According to r2SCAN+rVV10, the reaction SiH4(g) + Cl* → H* + SiH3Cl(g) (exchange with a surface group; the two bonds swap partners) at a surface Si atom on Cl-covered Si(001)-2×1, strained by −1.5% in its plane (lateral cell area of 2.29 nm²) (remark: not checked against measurements) has an adsorption energy before reaction (negative if bound) of -0.13 eV, a reaction energy from separated reactants to separated products of -0.03 eV and an E(adsorbed products) − E(separated reactants), before desorption of 0.17 eV.